crystal, symmetry, system, functional, remark, result
"Ge(100)-(2×1) with coadsorbed OH and H (one pair per dimer, all OH along one edge of the dimer row)", -, "band of the rock of CH3 bonded to C (mixed with the rock of CH3 bonded to N; the highest in wavenumber of 3 such; 4 modes per cell) at the reacting site after the step O-H* + Hf(NEtMe)4 → O-Hf(NEtMe)3* + HNEtMe, cell covering 1.3 square nanometres", DFT (PBEsol), the product may have lower forms, harmonic wavenumber (intensity-weighted mean) 1048 cm-1
monoclinic HfO2, P21/c, "interstitial H next to interstitial O, charge -1, C1 symmetry, local vibrational mode: the 3rd highest of 3, a bend or wag of H across its bond to O", PBEsol at r²SCAN's lattice, may lie within the host's longitudinal optical band, harmonic wavenumber 840 cm-1
gallium nitride, -, "S_N-Hᵢ, charge 0, Cs symmetry, local vibrational mode: the 2nd highest of 3", r2SCAN meta-GGA, -, harmonic wavenumber 1365 cm-1; harmonic wavenumber (D in place of the defect's H) 996 cm-1
4H-silicon carbide, -, "Hᵢ-Nᵢ, 4H polytype, charge 0, Cs symmetry, local vibrational mode: the highest of 8, mainly a stretch of C-H", RPBE at r²SCAN's lattice, -, harmonic wavenumber 2863 cm-1
(101) surface of α-cristobalite SiO₂ with 4.9 Q³ silanols/nm², -, "band of the rock of CH3 bonded to O (4 modes per cell) at the reacting site after the step O-H* + SiPh(OMe)3 → O-SiPh(OMe)2* + MeOH, cell covering 1.6 square nanometres", DFT (PBEsol), such values missed their lab check in r2SCAN+rVV10; the product may have lower forms, harmonic wavenumber (intensity-weighted mean) 1157 cm-1
Si2N2O, Cmc21, "O on N's site next to interstitial H, charge 0, C1 symmetry, local vibrational mode: the 2nd highest of 2, a bend or wag of H across its bond to Si, in a phonon gap", r2SCAN meta-GGA, "its lab check passed, but had no case like this", harmonic wavenumber 829 cm-1
"α-Al₂O₃(0001) (hydroxylated, bridging OH: 15.3 nm⁻²)", -, "band of the antisymmetric deformation of CH3 bonded to C (mixed with the antisymmetric deformation of CH3 bonded to O; 4 modes per cell) at the reacting site after the step O-H* + Hf(MeCp)2Me(OMe) → O-Hf(MeCp)2(OMe)* + CH4, cell covering 1.4 square nanometres", r²SCAN+rVV10, such values missed their lab check in r2SCAN+rVV10; the product may have lower forms, harmonic wavenumber (intensity-weighted mean) 1479 cm-1; harmonic wavenumber with D in place of H 1061 cm-1
"Si(100)-(2×1), with one H on each dimer atom", -, "band of the antisymmetric N-C stretch of CH3 bonded to N (mixed with the rock of CH3 bonded to N; 2 modes per cell) at the reacting site after the step Si-H* + HfCp(NMe2)3 → Si-Hf(C5H5)(NMe2)2* + HNMe2, 1.2 nm² cell", r²SCAN+rVV10, the product may have lower forms, harmonic wavenumber (intensity-weighted mean) 1172 cm-1
hydroxylated bixbyite-type In₂O₃(111) (3.4 bridging OH nm⁻²), -, "band of the antisymmetric Mo-O stretch of O bonded to In and Mo (2 modes per cell) at the reacting site after the step O-H* + MoO2Cl2 → O-MoO2Cl* + HCl, cell covering 1.8 square nanometres", DFT (PBEsol), such values missed their lab check in r2SCAN+rVV10; noisy force constants; the product may have lower forms, harmonic wavenumber (intensity-weighted mean) 886 cm-1
clean Ru(0001) surface, -, "band of the Ru-N stretch of NH2 bonded to N and Ru (mixed with the skeletal bend at NH bonded to N and two Ru; one mode per cell) at the reacting site after the step N2H4 → NHNH2* + H* (N2H4 dissociates at a bond to H), cell covering 1.0 square nanometres", rev-vdW-DF2, such values missed their lab check in r2SCAN+rVV10; the product may have lower forms, harmonic wavenumber 408 cm-1
gaseous SnHI2, -, name: hydridodiiodotin, ωB97X-D3(BJ), -, harmonic wavenumber (mode 1 of 6 in ascending order) 55 cm-1; harmonic wavenumber (mode 2 of 6 in ascending order) 209 cm-1; harmonic wavenumber (mode 3 of 6 in ascending order) 234 cm-1; harmonic wavenumber (mode 4 of 6 in ascending order) 456 cm-1; harmonic wavenumber (mode 5 of 6 in ascending order) 517 cm-1; harmonic wavenumber (mode 6 of 6 in ascending order) 1854 cm-1
beta-Si3N4, P63/m, "C on Si's site next to a vacancy of Si, charge -4, C1 symmetry, local vibrational mode: the highest of 2 found about its light atoms, mainly a stretch of N-C", RPBE at r²SCAN's lattice, the structure may be metastable in r2SCAN; further local modes may be missing, harmonic wavenumber 1677 cm-1
InGaZnO4, P2/m, "Mg on Zn's site next to interstitial H, Ga and Zn ordered in rows, charge +1, C1 symmetry, local vibrational mode: the 3rd highest of 3, a bend or wag of H across its bond to O", HSE06 at r²SCAN's lattice, may lie within the host's longitudinal optical band, harmonic wavenumber 701 cm-1
clean Si0.25Ge0.75(001)-2×1, -, "band of the rock of GeH3 bonded to Si (mixed with the motion of the slab's own bonds; 2 modes per cell) at the reacting site after the step GeH4(g) → GeH3* + H* (at the two atoms of one dimer (bare Si and bare Si)), cell covering 2.5 square nanometres", r²SCAN+rVV10, the product may have lower forms, harmonic wavenumber (intensity-weighted mean) 465 cm-1; harmonic wavenumber with D in place of H 379 cm-1
monoclinic zirconia, P2₁/c, "C_O-Ti_Zr, charge -2, at a 4-fold site of O, C1 symmetry, local vibrational mode: the only one, mainly a stretch of Ti-C", r2SCAN meta-GGA, "its lab check passed, but had no case like this; the structure may be metastable in r2SCAN", harmonic wavenumber 865 cm-1; harmonic wavenumber (¹³C in place of ¹²C at the defect's C) 839 cm-1; harmonic wavenumber (⁴⁶Ti in place of ⁴⁸Ti at a Ti 1.89 Å from the defect's C) 866 cm-1
β-gallium oxide, -, "point defect Cᵢ, charge +2, C1 symmetry, local vibrational mode: the 2nd highest of 3, mainly a stretch of O-C", r2SCAN meta-GGA, "its lab check passed, but had no case like this", harmonic wavenumber 1285 cm-1; harmonic wavenumber (¹³C in place of ¹²C at the defect's C) 1251 cm-1; harmonic wavenumber (¹⁸O in place of ¹⁶O at an O 1.31 Å from the defect's C) 1264 cm-1
zinc oxide, -, "Cu_Zn-Hᵢ, charge +1, Cs symmetry, local vibrational mode: the 3rd highest of 4, a bend or wag of H across its bond to O", r2SCAN meta-GGA, -, harmonic wavenumber 668 cm-1; harmonic wavenumber (¹⁸O in place of ¹⁶O at an O 0.97 Å from the defect's H) 664 cm-1